Simulation summary

We ran r²SCAN on ordered Ba0.5Sr0.5Y2O4 in #26 and found that its occupation n_5p per Ba atom is 5.9, its normalized first moment of the occupied Ba 5p projected density of states about the VBM is -10.55 eV, its occupation n_4d per Y atom is 1.2, its normalized first moment of the occupied Y 4d projected density of states about the VBM is -1.88 eV, its occupation n_2p per O atom is 5.1 and its normalized first moment of the occupied O 2p projected density of states about the VBM is -1.30 eV.
We ran HSE06 on Cs2Ni2PtSe4 in #69 and found that its theoretical smallest direct gap is 2.08 eV, its bandgap calculated with spin–orbit coupling (SOC) is 1.90 eV and its theoretical E_g^dir (with SOC) is 2.00 eV.